Computed values

1. AsS2 (space group C2): optB86b-vdW net moment 0.00 μB per atom
2. (111)-oriented HfZr4O surface (space group C2/c): r²SCAN+rVV10 surface energy 2.17 J/m²